Calculated properties

compound; space group; case; theory; remark; result
Sb2InSn; P4/mmm, #123; -; PET-OMAD-S (machine-learned potential); without LO-TO splitting; maximum zone-center phonon frequency (no LO-TO splitting) 131 cm-1
LiLaTe2; R-3m, #166; -; MACE-MPA-0+D3(BJ) (machine-learned potential); -; min. optical phonon freq. at Γ (imag. as negative) 91.32 cm-1
Sc4AsTeSe3; P1, #1; P1 order; HISS; doubtful: it includes the strain energy of another functional's geometry; energy relative to the Cm ordering -6.353 meV/atom
Au3Ge; Pm-3m; -; HSE06 hybrid DFT; -; calculated energy gap 0.00 eV
TiNbAl6; Cmmm, #65; -; OFR2; doubtful: it includes the strain energy of another functional's geometry; formation energy from the elements -0.43 eV/atom
ordered VMn2Ge0.5Si0.5; P4/mmm, #123; -; BEEF-vdW; -; mean density of states in a window of roughly ±0.2 eV centred on EF 0.926 states/eV per atom
Na6H4ClF; C2/m, #12; -; r2SCAN meta-GGA; -; volume per atom 15.1 Å^3/atom
WCu7; Fm-3m; -; HSE12s; without LO-TO splitting; maximum zone-center phonon frequency (no LO-TO splitting) 233 cm-1
Mn4Co2GaSi; P-4m2, #115; -; PBEsol+DMFT; -; calculated energy gap 0.00 eV
Mg2Be2ZnTe5; R3m; -; r2SCAN meta-GGA; -; "ρ_calc 5.563 g/cm³; mean nearest-neighbour distance 2.792 angstrom; unit cell dimension a 3.991 angstrom; c 49.98 angstrom; average of the 6 shortest interatomic distances from the Be site 2.745 angstrom"
SrNb2O6; Pbcn, #60; -; r2SCAN meta-GGA; doubtful; electron effective mass 4.40 m₀
Ba2SnIn; Cm, #8; -3% uniaxial strain along [100]; r2SCAN meta-GGA; -; "mean density of states in a window of roughly ±0.2 eV centred on EF 0.661 states/eV per atom; avg. Fermi velocity vF 3.643 10⁵ m/s; elastic strain energy 4.961 meV/atom; uniaxial stress (tension positive) -1.068 GPa"
Ge3Si2C; Cm, #8; -; optB88-vdW; doubtful: it includes the strain energy of another functional's geometry; formation energy from the elements 0.29 eV/atom
MgIrAgIn; P-43m, #215; -; DFT-LDA; doubtful: it includes the strain energy of another functional's geometry; energy relative to the F-43m ordering -7.596 meV/atom
In6P4AsSb; P3m1; -3% biaxial strain in the (0001) plane; PET-MAD-S 1.6 (machine-learned potential); -; "elastic strain energy 19.43 meV/atom; average in-plane stress (tensile positive) -3.913 GPa"
HfZrO4; I41/a; -; GGA-PBEsol; -; structural energy difference relative to the I41/amd form -21.93 meV/atom
Nb5Cr; Cmmm; +1% biaxial strain in the (001) plane; GGA-PBEsol; -; volume per atom 16.6 Å^3/atom
Na2ZnSnS4; I-42m, #121; -; SCAN; -; volume per atom 24.6 Å^3/atom
TiCo5; F-43m, #216; +2.25% biaxial strain in the (001) plane; GGA-PBEsol; doubtful; net magnetization 1.07 μB per atom
Co5Pd4Ni; P3m1; -; DFT-LDA; -; "mean density of states in a window of roughly ±0.2 eV centred on EF 1.011 states/eV per atom; spin polarisation of the electronic states near the Fermi level -66.99 %; maximum local spin moment 1.855 Bohr magnetons"
PbNb6S16; Amm2, #38; -; SCAN+rVV10; -; mean density of states in a window of roughly ±0.4 eV centred on EF 0.292 states/eV per atom
Sc2BiS; R-3m; -; MACE-MPA-0 (machine-learned potential); -; bulk modulus 76 GPa
VAu6Cu; P4/mmm, #123; -; WC; -; net magnetization 0.00 μB per atom
V5Al2C3; R-3m, #166; +1.5% shear strain between [1-100] and [11-20]; GGA-PBEsol; -; "mean density of states in a window of roughly ±0.2 eV centred on EF 0.505 states/eV per atom; elastic strain energy 1.170 meV/atom; shearing stress 2.295 GPa"
CsGeTaS5; P-1, #2; at 3 GPa; GGA-PBEsol; doubtful; electron effective mass 0.26 m₀
Mn4GaC2As; P-6m2, #187; -; GGA-PBEsol; doubtful: two programs disagree under PBEsol; extinction coefficient k at 589 nm 2.957
Co2TiCu2; R-3m, #166; -; SevenNet-0 (machine-learned potential); -; formation energy from the elements 0.08 eV/atom
MnFe4PdNi2; Pmmm, #47; -; GGA-PBEsol; -; net magnetization 1.94 μB per atom
KNaZn3O4; Cm, #8; +0.75% biaxial strain in the (001) plane; GGA-PBEsol; doubtful; hole effective mass (harmonic mean over directions) 1.048 m₀
Co3PtAl2; Cm; -; PET-OMat-S (machine-learned potential); -; volume per atom 12.6 Å^3/atom
ZrSnMoO6; Cm, #8; -; PET-OMat-S (machine-learned potential); doubtful: it relaxed to a cell whose proportions differ from the given one's by over 8%; "isotropic shear modulus μ (Hill approximation) 41.51 GPa; Hill-averaged Young's modulus 111.5 GPa; νH 0.343; polycrystalline longitudinal elastic wave velocity vl 5.330 km s⁻¹; transverse sound velocity vt of the polycrystalline aggregate 2.603 km s⁻¹; Debye temperature derived from elastic moduli 379.2 K"
TiAlO3; Pnma, #62; +1.5% biaxial strain in the (001) plane; r2SCAN meta-GGA; -; "R at 589 nm 9.906 %; n at 589 nm 1.915; extinction coefficient k at 589 nm 0.066; n at 193 nm 2.420; extinction coefficient k at 193 nm 1.226"